Calculated properties

We ran TPSS on TaGaO4 in C2, #5 (remark: doubtful: it includes the strain energy of another functional's geometry) and found that its ΔE relative to the P3121 configuration is 17.99 meV atom⁻¹.